DFT results

r2SCAN run on zircon (ZrSiO4), interstitial Mo (remark: the spin is unsure; a lower state may be missing) finished: number of unpaired electrons in the -2 charge state = 0.0, μ_Mo in the PAW sphere at defect charge state q = +5 = 0.80 Bohr magnetons, μ_Mo in the PAW sphere at defect charge state q = +3 = 2.30 Bohr magnetons, μ_Mo in the PAW sphere at defect charge state q = +2 = 1.67 Bohr magnetons, μ_Mo in the PAW sphere at defect charge state q = +1 = 0.92 Bohr magnetons
r2SCAN run on Si2CN4 (space group Aea2), Fe dopant on a C site finished: number of unpaired electrons in the -3 charge state = 3, μ_Fe in the PAW sphere at defect charge state q = -3 = 2.76 Bohr magnetons
r2SCAN run on MgZn3Se4 (magnesium zinc selenide) (space group P-43m), interstitial Ti, ordered alloy (remark: the spin is unsure; a lower state may be missing) finished: number of unpaired electrons in the +4 charge state = 0.0, number of unpaired electrons in the +3 charge state = 1, number of unpaired electrons in the +2 charge state = 2, number of unpaired electrons in the +1 charge state = 3, μ_Ti in the PAW sphere at defect charge state q = +3 = 0.87 Bohr magnetons, μ_Ti in the PAW sphere at defect charge state q = +2 = 1.56 Bohr magnetons
r2SCAN run on orthorhombic ZrPbO3, Cr dopant on a Zr site finished: number of unpaired electrons in the +2 charge state = 0.0, number of unpaired electrons in the +1 charge state = 1, number of unpaired electrons in the 0 charge state = 2, number of unpaired electrons in the -1 charge state = 3, number of unpaired electrons in the -4 charge state = 4, μ_Cr in the PAW sphere at defect charge state q = +1 = 1.04 Bohr magnetons
r2SCAN run on InAl3P4 (indium aluminum phosphide) (space group P-43m), Re dopant on an Al site, ordered alloy (remark: the spin is unsure) finished: number of unpaired electrons in the +2 charge state = 2, number of unpaired electrons in the +1 charge state = 1, number of unpaired electrons in the 0 charge state = 0.0, number of unpaired electrons in the -1 charge state = 1, μ_Re in the PAW sphere at defect charge state q = +2 = 1.33 Bohr magnetons, μ_Re in the PAW sphere at defect charge state q = +1 = 0.66 Bohr magnetons
r²SCAN+rVV10 run on cristobalite-like GeSe2 (space group I-42d), Au dopant on a Ge site (remark: the spin is unsure) finished: number of unpaired electrons in the +2 charge state = 1, number of unpaired electrons in the +1 charge state = 0.0, number of unpaired electrons in the 0 charge state = 1, number of unpaired electrons in the -1 charge state = 0.0, number of unpaired electrons in the -2 charge state = 1, number of unpaired electrons in the -3 charge state = 0.0